{"compound": "Al3 Pt2", "space_group": "P-3m1", "system": "nitrogen displaced off-center from the platinum lattice site", "method": "RPBE", "remark": "not checked against measurements; a lower pair with a displaced host atom isn't counted", "relative formation energy of N (most stable site = 0) under extreme Pt-rich conditions, at which a native defect forms at no energy cost [eV]": 0.55}
{"compound": "Al8 Mo3", "space_group": "C2/m", "system": "N in an interstitial position neighboring an Al monovacancy (N_i–V_Al), vacancy on the 4i Al site whose nearest neighbor is Al at 2.68 Å, cell with β = 101°", "method": "DFT (r2SCAN)", "remark": "not checked against measurements", "relative formation energy of N (most stable site = 0) under extreme Al-rich conditions, at which a native defect forms at no energy cost [eV]": 2.39, "relative formation energy of N (most stable site = 0) under extreme Mo-rich conditions, at which a native defect forms at no energy cost [eV]": 1.05, "formation energy relative to the most stable N site, at the midpoint of the chemical potential range [eV]": 1.57}